First-principles data

crystal & symmetry & case & functional & remark & result \\
\hline
Li2CdSiSe2STe & Cm & +0.8% biaxial strain in the (001) plane & r²SCAN & - & minimum optical phonon frequency ω_min at the Γ point (imaginary modes negative) 55.10 1/cm; average ε∞ 5.434; mean long-wavelength refractive index 2.331 \\
HfV2SSe5 & #156 & - & PBEsol+SOC & - & net magnetization 0.23 μB/atom \\
BaMgS2O8 & R-3 & - & SevenNet-0+D3(BJ) (machine-learned potential) & - & minimum optical phonon frequency ω_min at the Γ point (imaginary modes negative) 94.53 1/cm \\
Y2Ag2TeSSe2 & #8 & - & TASK & - & electron effective mass m* 0.45 m0 \\
CsNaY2Se4 & P-6m2 & - & HSE06 & - & theoretical Eg 2.72 eV \\
Mg2LaNbO6 & I4/m & - & vdW-DF & doubtful & harmonic mean of the directional hole effective masses 1.413 m0 \\
ordered Sr0.5Ca1.5Ga & #99 & - & r2SCAN+SOC & doubtful & mean density of states in a window of roughly ±0.2 eV centred on EF 0.653 states/eV per atom \\
Cu2ZnTiS2Se2 & #42 & - & r2SCANh & - & theoretical Eg 1.24 eV \\
ZrSi2C3 & #44 & under uniaxial strain of -1.5% in the [010] direction & AM05 & - & mean atomic volume 12.0 Å³ per atom \\
WRuCoIr & #47 & - & HSE06 & - & minimum optical phonon frequency ω_min at the Γ point (imaginary modes negative) 93.09 1/cm \\
CaMg5As4 & #164 & - & PET-MAD-S 1.6 (machine-learned potential) & - & VRH shear modulus G 31.85 GPa; E_Hill 79.93 GPa; elastic stiffness c11 107.3 GPa; elastic stiffness c12 41.62 GPa; elastic stiffness c13 24.93 GPa; elastic stiffness c33 94.75 GPa \\
NaLi2VO4 & #121 & - & BLYP & doubtful & harmonic mean of the directional hole effective masses 3.322 m0 \\
Lu2Ga & #139 & fixed Y2Ga cell & PBEsol & - & mean density of states in a window of roughly ±0.2 eV centred on EF 0.793 states/eV per atom; average electron speed at the Fermi level 3.359 10⁵ m/s; polarization-averaged intraband plasma energy 3.528 eV; ωp (basal plane) 3.974 eV; ωp ∥ c 2.399 eV; orientationally averaged ρλ figure of merit 18.05 10⁻¹⁶ Ω m² \\
Cu3AsS4 & #215 & - & LAK & - & mean density of states in a window of roughly ±0.2 eV centred on EF 0.258 states/eV per atom \\
Ag2Cu2Sn & I4mm & - & MACE-MPA-0 (machine-learned potential) & - & elastic stiffness c44 22.83 GPa; Voigt-Reuss-Hill Poisson ratio ν_VRH 0.423 \\
Zr2N2O & #139 & - & PBEsol & - & total (electronic + ionic) dielectric constant 14.8 \\